According to rev-vdW-DF2//r2SCAN+rVV10, the reaction Cd* + 2 F* + Sn(acac)2(g) → Cd vacancy + CdF(acac)(g) + SnF(acac)(g) at a top Cd atom (originally bonded to 7 F) on CdF2(111) (1.50 nm² cell) (remark: r2SCAN+rVV10 missed its lab check on which materials etch) has an overall reaction energy per atom removed of 3.29 eV.